crystal	symmetry	case	method	remark	result
interstitial Tl in a-SiN:H with 20 at.% H	-	charge +1, mean over cells' lowest sites	r2SCAN	the glass is a bond-switching model; the guest binds to a flaw of the glass in some cells	Tl Bader charge 0.71 e; total magnetization 0 μB
interstitial Tl in OSG (SiCOH) (a quarter of bridging linkages CH$_2$)	-	charge 0, mean over cells' lowest sites	r2SCAN	the glass is a bond-switching model	Tl Bader charge 0.14 e; total magnetization 1 μB
aluminum phosphide (AlP)	F$\bar{4}$3m	Tl substituting for Al at an intrinsic stacking fault (ISF) on (111), charge 0	r2SCAN (VASP)	-	Bader charge of Tl at the site nearest the fault plane 0.5 e; distance from Tl on the site closest to the fault plane to its nearest P neighbor 2.554 Å; Tl off-site displacement (site nearest the fault plane) 0.03 Å; Bader charge of Tl far from the fault 0.5 e; smallest thallium–phosphorus separation well away from the fault 2.556 Å; off-center displacement of Tl far from the fault 0.00 Å
germanium (Ge)	Fd$\bar{3}$m	Tl_Ge at the (111) extrinsic stacking fault, charge -1	r2SCAN (VASP)	-	Bader charge of Tl at the site nearest the fault plane 0.0 e; distance from Tl on the site closest to the fault plane to its nearest Ge neighbor 2.581 Å; Tl off-site displacement (site nearest the fault plane) 0.00 Å; Bader charge of Tl far from the fault 0.0 e; smallest thallium–germanium separation well away from the fault 2.583 Å; off-center displacement of Tl far from the fault 0.00 Å